crystal & case & method & remark & result \\
\hline
reaction iPr-dad* → 2 CH3CH(CH3)NCH* on Si-terminated CoSi2(111) & iPr-dad: 1,4-diisopropyl-1,4-diazabutadiene & r²SCAN+rVV10//rev-vdW-DF2 & not checked against measurements & reaction energy (each species adsorbed separately) -0.11 eV \\
amorphous Si$_{3}$N$_{4}$ film surface with NH$_{2}$ and NH site densities of 4.3 and 4.3 nm⁻², respectively & reaction NH2* + Si(OH)(OtBu)3 → C12H27O4Si* + NH3 (Si(OH)(OtBu)3 = tris(tert-butoxy)(hydroxy)silane), A = 1.16 nm² per cell & r²SCAN+rVV10 & not checked against measurements; its edge-sharing tetrahedra may be unusually reactive; one patch of a glass that a learned potential made; the slab has a lower form & reaction energy (from the separated reactants to the separated products) -1.51 eV; reaction energy (from the separated reactants to the separated products, with the surface annealed) -1.71 eV \\
the reaction CH2CHCHCH2O* + O* → CH2CHCCH2O* + OH* on Ru(10-15) & - & RPBE//rev-vdW-DF2 & not checked against measurements & reaction energy (each species adsorbed separately) 0.90 eV \\
reaction BN(C(CH3)(NCH(CH3)2))(CH(CH3)2)* → iPr-amd* + B* on Co(0001) & iPr-amd: N,N'-diisopropylacetamidinate & rev-vdW-DF2 & not checked against measurements & reaction energy (each species adsorbed separately) 1.26 eV \\
bond-breaking step that turns adsorbed CH$_{2}$CHCH into adsorbed CH$_{2}$CHC plus hydrogen adatom on Co/Si-terminated CoSi(100) & - & RPBE//rev-vdW-DF2 & not checked against measurements & reaction energy (each species adsorbed separately) 0.59 eV \\
dissociation of MoO(OH)N* into MoON* and OH* on Mo/N-terminated β-Mo$_{2}$N(001) & - & r²SCAN+rVV10//rev-vdW-DF2 & this method puts whole depositions too far uphill & reaction energy (each species adsorbed separately) 0.73 eV \\
the reaction SiClCH2CHCH2* → SiCH2CHCH2* + Cl* on Si-terminated NiSi2(111) & - & r²SCAN+rVV10//rev-vdW-DF2 & not checked against measurements & reaction energy (each species adsorbed separately) -0.07 eV \\
Al$_{3}$Sc(111), Al/Sc-terminated: cyclo[C(CH$_{3}$)CH$_{2}$CH$_{2}$CH$_{2}$CH$_{2}$]* → cyclo[C(CH$_{3}$)CH$_{2}$CH$_{2}$CH$_{2}$CH]* + H* & - & r²SCAN+rVV10//rev-vdW-DF2 & not checked against measurements & reaction energy (each species adsorbed separately) -0.14 eV \\